ordered Sc$_{0.2}$In$_{0.6}$Ga$_{0.2}$N (11$\bar{2}$0) (R3m), 5.2 Å thick; HISS; electron affinity 3.60 eV
HfO$_{6}$PbSr$_{2}$ (010) (P2$_{1}$/c), 11.8 Å thick; HISS; electron affinity 3.57 eV